Q: What does harmonic transition-state theory on RPBE//rev-vdW-DF2 give for the reaction CoCp2* → Co(Cp)* + (Cp)* on Co/Si-terminated CoSi(100) precovered with 10.2 H per nm² (1.56 nm² surface supercell) (remark: a lower path may have been missed; DFT didn't follow the whole path; may be too fast, as any rise to the separated fragments isn't counted)?
A: The log10 of the reaction probability per collision from the gas (300 °C, if the layer doesn't block it) is -18.3.

Q: What does PBEsol ΔSCF on r2SCAN+rVV10 geometries give for an In atom (in C2H6In; bonded to 2 C, and to 2 Co of the surface) of the adsorbed product of the step InMe3 → InMe2* + Me* on bare Co(0001) (coverage 1.19 per nm²) (remark: not checked against measurements; the product may have lower forms)?
A: The core-level In 3d5/2 binding-energy shift (relative to In bonded to 3 C in gaseous InMe3, after adding the adsorbate-free surface's work function) is -1.80 eV.

Task: estimate the HSE06 hybrid DFT result for Ti on Al's site in wurtzite AlN (space group P63mc) (charge 0, spin 1/2, about Cs symmetry, nucleus: Ti with 4 N at 1.96 to 2.06 Å, part of the defect and with the most spin) (remark: transition-metal guests' couplings missed their lab check; much of the isotropic part may be the PAW potential's error; the orbital term is left out, and may be large).
Answer: isotropic ⁴⁷Ti hyperfine coupling a 36.4 MHz

Task: estimate the r2SCAN+rVV10//rev-vdW-DF2 result for the net deposition reaction Ti(C6H6)2 (g) + 2 SiH3CH3 (g) -> TiSi2 (s) + 2 C6H6 (g) + 2 H2 (g) + 2 CH4 (g) (remark: this method missed its lab check, putting depositions too far uphill).
Answer: electronic reaction energy -2.33 eV, reaction free energy with each gas at 1 bar (200 °C) -3.81 eV, reaction free energy with each gas at 1 bar (300 °C) -4.13 eV and reaction free energy with each gas at 1 bar (400 °C) -4.44 eV